Computed values

We ran rev-vdW-DF2//r²SCAN+rVV10 on the reaction Sn(dmae)2* + 2 F* → Sn vacancy + SnF2(dmae)2(g) (dmae = 2-dimethylaminoethoxide) at a top Sn atom (originally bonded to 5 O and 1 F) on fluorinated rutile SnO2(110) surface with F coverage of 9.3 nm⁻² (1.29 nm² cell) (remark: not checked against measurements; a ligand is more a radical than an anion; a state may be metastable; its electronic state is in doubt; sensitive to the slab's thickness) and found that its desorption energy of the etch product is 2.93 eV.

We ran rev-vdW-DF2//r²SCAN+rVV10 on the reaction Al(OH)* + 2 F* → Al vacancy + AlF2(OH)(g) at a top Al atom (originally bonded to 5 F) on 5-fold site of α-AlF3(01-12) (1.92 nm² cell) (remark: not checked against measurements) and found that its desorption energy of the etch product is 5.16 eV.